DFT results

compound, symmetry, functional, result
TlCuSbTe3, P2_1/m, r2SCAN+rVV10, 5p-projected local density of states at the Fermi level per eV per tellurium atom 0.50
TmIr3B2, P6/mmm, r²SCAN, per-atom electron population of the occupied Tm(5d) states 2.1; E_F-referenced center of mass of the occupied Tm 5d partial DOS -3.37 eV; per-atom electron population of the occupied Ir(5d) states 7.8; E_F-referenced center of mass of the occupied Ir 5d partial DOS -3.80 eV; per-atom electron population of the occupied B(2p) states 2.5; E_F-referenced center of mass of the occupied B 2p partial DOS -5.19 eV